Computed values

monoclinic Na2ZnGeS4 (space group Pc)
functional: HSE06
computed minimum vertical gap between the valence and conduction bands: 3.72 eV
computed electronic band gap E_g with SOC included: 3.71 eV

AlRhO2 (space group R-3m)
functional: r2SCAN
K_0: 230 GPa

tetragonal Ta-Pd-Al compound TaPd12Al3(001) surface (space group P4/mmm)
functional: r2SCAN
surface energy σ: 1.59 J/m2

orthorhombic Cs6Ag3Ta2SbTe12 (space group Fddd)
functional: r2SCAN+rVV10
ρ: 5.43 g/cc
E_compound − E_competing phases: 14 meV/atom
E_coh per atom: 3.38 eV/atom

orthorhombic scandium gallium nitride Sc7GaN7 (space group Cmcm)
functional: r2SCAN
equilibrium crystal shape (ECS) elongation: 1
flatness of the Wulff construction: 5.85
proportion of the equilibrium particle surface occupied by the dominant facet type: 74 %
surface energy weighted by Wulff facet area fractions: 0.46 J/m2
energy of formation for a particle 5 nanometres in size: -1.904 eV/atom
sphericity of the Wulff shape: 0.56

tetragonal Fe5Al4O2N3 (space group P-4m2)
functional: r2SCAN
shear modulus μ: 67 GPa
tensile modulus: 178 GPa

monoclinic scandium molybdenum gallium germanide ScMoGaGe3 (space group C2)
functional: r2SCAN
shear modulus μ: 84 GPa
tensile modulus: 206 GPa

cubic Co3Sc2Si3O12 (space group Ia-3d), neutral O monovacancy (V_{O})
functional: r2SCAN+U
change in net magnetic moment per vacancy: 0.00 Bohr magnetons

monoclinic lithium calcium copper oxide LiCa7Cu8O16 (space group Cm)
functional: HSE06
V/N: 11.7 A^3/atom

rhombohedral Na7O3(OH) (space group R3m)
functional: r2SCAN+rVV10
ρ: 2.29 g/cc
E_compound − E_competing phases: 46 meV/atom
E_coh per atom: 3.16 eV/atom

triclinic (C2F4)5(C2IF3) (space group P1)
functional: rev-vdW-DF2
V/N: 14.8 A^3/atom

Pd16B3 (space group C2/c), (310) surface
functional: r2SCAN
r2SCAN molecular adsorption energy of CO2: -0.38 eV

tetragonal BaCoGeO (space group P4/nmm)
functional: r2SCAN+rVV10
ρ: 6.85 g/cc
E_compound − E_competing phases: 86 meV/atom
E_coh per atom: 4.93 eV/atom
density of states at the Fermi level: 0.22 per eV per atom

Pd4AgHg3 (space group P4/mmm), (301) surface
functional: r2SCAN
surface energy σ: 1.07 J/m2

tetragonal magnesium beryllium telluride MgBeTe2 (space group I-42d)
functional: r2SCAN
ΔH_f: -0.72 eV/atom

hexagonal titanium tungsten carbide Ti3WC4 (space group P6_3mc)
functional: r2SCAN
total magnetic moment per atom: 0.00 μB/atom